Computed values

- Ta4Ru5Zn (space group P4/mmm): r2SCAN D(E) averaged from about 0.4 eV below to about 0.4 eV above E_F 0.808 states/eV per atom
- RuI₃ (ruthenium iodide) (space group P6₃/mcm), neutral O at an interstitial site, 24-atom supercell: PBEsol+DMFT (remark: doubtful: the cells may differ in a second way, such as a distortion that only some of them made, so their differences needn't come from the stated change) maximum dynamically screened moment of a d shell in the paramagnetic state 0.219 Bohr magnetons
- CsSrBi intermetallic (space group P4/nmm), (101) facet, 9.6 Å thick film: LDA electron affinity 2.22 eV
- Pd₃Se (palladium selenide) (space group Cmcm), (110) facet, 13.6 Å thick film: r2SCAN+SOC (remark: doubtful: it includes the strain energy of another functional's geometry) surface energy 1.11 J m-2
- ScIr2Ga4 (space group R-3m), Sn substituting for Ga (10-fold site), 1 in 16: mBEEF D(E) averaged from about 0.4 eV below to about 0.4 eV above E_F 0.428 states/eV per atom
- Pu (space group Fddd), (001) surface, 10.5 Å film: r2SCAN mean NN distance 2.310 Å, slab thickness between the outermost nuclei 8.354 Å, shortest interatomic contact 2.286 Å
- Co₂AgCu intermetallic (space group R3m), (11-20) facet, 3.9 Å thick film: r2SCAN+rVV10 electron work function 4.31 eV
- ordered Hf₀.₇₅Zr₀.₂₅IrNi (space group Cm): PET-OMat-S (machine-learned potential) VRH shear modulus G 64.32 GPa, Young's modulus (Voigt–Reuss–Hill average) 173.9 GPa, max. Γ phonon freq. (computed cell) 250.8 cm^-1, enthalpy of mixing ΔH_mix from the Cmcm end members HfIrNi and ZrIrNi 0.557 meV per atom, ν_H 0.352, speed of sound (longitudinal, polycrystalline) 4.454 km/s
- GdCu₂O₄ (gadolinium copper oxide) (space group I4₁/a), N atom occupying an O lattice site, substituted fraction x = 1/16: HSE06 D(E) averaged from about 0.4 eV below to about 0.4 eV above E_F 0.021 states/eV per atom, spin polarization near E_F 96.25 %, net spin magnetic moment per cell 31 Bohr magnetons, maximum atom-resolved spin moment 6.961 Bohr magnetons
- Ta₂O₅ (tantalum oxide) (space group Cmmm), Pd atom occupying a Ta lattice site, 8.33% Pd doping: DD-r2SCANH (remark: doubtful) theoretical largest gap near E_F 1.459 eV; vs expt.: Ta2O5 (phase not stated): band gap = 4.0 eV (n-type)
- MgZn₂O₃ (magnesium zinc oxide) (space group Amm2), Cu atom occupying a Zn lattice site (site 3 of 4), substituted fraction x = 1/8: r2SCAN net spin magnetic moment per cell 1 Bohr magnetons, maximum atom-resolved spin moment 0.664 Bohr magnetons
- β-GaS (space group P6₃/mmc), Ru atom occupying a Ga lattice site, substituted fraction x = 1/16: MS-B86bl (remark: doubtful: the moment doesn't fit the electron count, so bands are partly filled on this k-mesh) theoretical largest gap near E_F 0.222 eV, theoretical energy separation between the highest filled and lowest empty states 0.000 eV; vs expt.: undoped GaS (P63/mmc): band gap = 2.4 eV (approximate)
- CoSi (space group P21/c): HSE06 (remark: doubtful: it includes the strain energy of another functional's geometry) ΔE_f -0.35 eV per atom; vs expt.: CoSi (P213): formation enthalpy = -100 kJ/mol (298 K)
- (100) Ag₃PTe₄ surface (space group Pmn2₁), 13.0 Å thick film: HSE06 electron affinity 3.57 eV
- CdBiSb (space group P3m1), (11-20) surface, 8.5 Å film: PBEsol D(E) averaged from about 0.2 eV below to about 0.2 eV above E_F 0.242 states/eV per atom
- Ti2Ni3CuAl2 (space group P3m1), Co substituting for Ni (next to 3 Al, 1 Cu, 3 Ni and 4 Ti), 1 in 12: PET-OMat-S (machine-learned potential) substitution energy 0.22 eV
- Sc₂IrCo₃ intermetallic (space group R-3m): r2SCAN D(E) averaged from about 0.4 eV below to about 0.4 eV above E_F 1.196 states/eV per atom
- La₂PtAl₆Si₄ (lanthanum platinum aluminum silicide) (space group R-3m), Sn atom occupying a Si lattice site (site 1 of 2), substituted fraction x = 1/16: optB88-vdW (remark: doubtful: it includes the strain energy of another functional's geometry) substitution energy 0.72 eV
- YGaCu₂O₄ (yttrium gallium copper oxide) (space group Imm2): r2SCAN average distance d_avg from Ga to the 6 nearest atoms 2.046 Å
- Y₂PtSi₃ (yttrium platinum silicide) (space group P6/mmm), Co atom occupying a Pt lattice site, substituted fraction x = 1/4: HSEsol D(E) averaged from about 0.4 eV below to about 0.4 eV above E_F 0.284 states/eV per atom
- MgSnN2 (space group I-42d), (110) surface, 3.4 Å film: r2SCAN electron affinity 4.11 eV
- (11-20) Hf₄AlC₂Se surface (space group P-6m2), 6.6 Å thick film: PBEsol D(E) averaged from about 0.2 eV below to about 0.2 eV above E_F 0.581 states/eV per atom
- CuGaW₂O₈ (copper gallium tungsten oxide) (space group C2/c), F atom occupying an O lattice site (next to 1 Cu and 2 W), substituted fraction x = 1/32: r2SCAN substitution energy 0.40 eV
- Sc2Se3 (space group P21/m), (010) surface, 7.6 Å film: HSE06 E_vac − E_VBM 6.47 eV